Simulation summary

rev-vdW-DF2 gives a niobium film strained to the in-plane lattice constant of monolayer MoS2 (remark: the same calculation in r2SCAN+rVV10 missed its lab check on wetting; the program warned about an electronic state) a mean adatom binding energy in the first ML, gas-phase atom reference (positive = bound) of 5.74 eV. RPBE predicts that Pd lattice-matched in-plane to an Au(110) substrate (remark: the same calculation in r2SCAN+rVV10 missed its lab check on wetting) has a mean adatom binding energy in the first ML, gas-phase atom reference (positive = bound) of 2.94 eV and an energy per atom to bury the first monolayer beneath the top substrate layer of -0.24 eV. r²SCAN+rVV10 gives Co lattice-matched in-plane to an Mo(110) substrate (remark: this method missed its lab check on wetting) a mean adatom binding energy in the first ML, gas-phase atom reference (positive = bound) of 4.89 eV and an energy per atom to bury the first monolayer beneath the top substrate layer of 0.69 eV. rev-vdW-DF2 predicts that pseudomorphic V on Cu(110) (remark: the same calculation in r2SCAN+rVV10 missed its lab check on wetting; the program warned about an electronic state) has a mean adatom binding energy in the first ML, gas-phase atom reference (positive = bound) of 4.41 eV. RPBE predicts that Pd lattice-matched in-plane to an Al(100) substrate (remark: the same calculation in r2SCAN+rVV10 missed its lab check on wetting) has a mean adatom binding energy in the first ML, gas-phase atom reference (positive = bound) of 4.23 eV and an energy per atom to bury the first monolayer beneath the top substrate layer of -0.23 eV. r²SCAN+rVV10 gives Co lattice-matched in-plane to an Ni(110) substrate (remark: this method missed its lab check on wetting; the program warned about an electronic state) a mean adatom binding energy in the first ML, gas-phase atom reference (positive = bound) of 4.90 eV and an energy per atom to bury the first monolayer beneath the top substrate layer of -0.05 eV. r²SCAN+rVV10 in VASP gives Ni lattice-matched in-plane to an V(100) substrate (remark: this method missed its lab check on wetting; the slab's magnetism may be an artefact) a mean adatom binding energy in the first ML, gas-phase atom reference (positive = bound) of 5.25 eV and an energy per atom to bury the first monolayer beneath the top substrate layer of 0.12 eV. GGA-PBEsol gives pseudomorphic V on Al(110) (remark: the same calculation in r2SCAN+rVV10 missed its lab check on wetting; the program warned about an electronic state) a mean adatom binding energy in the first ML, gas-phase atom reference (positive = bound) of 4.90 eV. rev-vdW-DF2 predicts that Nb lattice-matched in-plane to an Pd(100) substrate (remark: the same calculation in r2SCAN+rVV10 missed its lab check on wetting; the program warned about an electronic state) has a mean adatom binding energy in the first ML, gas-phase atom reference (positive = bound) of 7.27 eV. rev-vdW-DF2 gives Ni lattice-matched in-plane to an Pd(111) substrate (remark: the same calculation in r2SCAN+rVV10 missed its lab check on wetting; the program warned about an electronic state) a mean adatom binding energy in the first ML, gas-phase atom reference (positive = bound) of 4.44 eV. GGA-PBEsol gives pseudomorphic V on Pd(100) (remark: the same calculation in r2SCAN+rVV10 missed its lab check on wetting; the program warned about an electronic state) a mean adatom binding energy in the first ML, gas-phase atom reference (positive = bound) of 5.60 eV. GGA-PBEsol gives V lattice-matched in-plane to an W(100) substrate (remark: the same calculation in r2SCAN+rVV10 missed its lab check on wetting; the program warned about an electronic state) a mean adatom binding energy in the first ML, gas-phase atom reference (positive = bound) of 6.78 eV. r²SCAN+rVV10 gives Pd lattice-matched in-plane to an Ir(110) substrate (remark: this method missed its lab check on wetting) a mean adatom binding energy in the first ML, gas-phase atom reference (positive = bound) of 5.07 eV and an energy per atom to bury the first monolayer beneath the top substrate layer of 1.12 eV. r²SCAN+rVV10 in VASP gives Os lattice-matched in-plane to an V(100) substrate (remark: this method missed its lab check on wetting; the slab's magnetism may be an artefact) a mean adatom binding energy in the first ML, gas-phase atom reference (positive = bound) of 8.86 eV and an energy per atom to bury the first monolayer beneath the top substrate layer of -0.67 eV. GGA-PBEsol predicts that V lattice-matched in-plane to an Mg(0001) substrate (remark: the same calculation in r2SCAN+rVV10 missed its lab check on wetting; the program warned about an electronic state) has a mean adatom binding energy in the first ML, gas-phase atom reference (positive = bound) of 3.84 eV. GGA-PBEsol predicts that Pt lattice-matched in-plane to an Au(110) substrate (remark: the same calculation in r2SCAN+rVV10 missed its lab check on wetting; the program warned about an electronic state) has a mean adatom binding energy in the first ML, gas-phase atom reference (positive = bound) of 5.66 eV.